Calculated properties

r2SCAN run on orthorhombic PdTl2S2 (space group Pbam, #55) finished: volume = 24.0 A^3/atom